Calculations on the abstraction reaction CuCl(g) + SiH3(g) → Cu(g) + SiH3Cl(g) with r2SCAN-D4//ωB97X-D3(BJ) (remark: the same calculation in ωB97M-V missed its lab check on transition metals' reaction enthalpies) yield a reaction enthalpy at 298 K of -79.8 kJ/mol.

Calculations on CH3C(CH3)N* → CH3C(CH2)N* + H* on Ni/Si-terminated NiSi(111) with rev-vdW-DF2 (remark: this method missed its lab check) yield an activation barrier from the adsorbed reactant of 0.92 eV.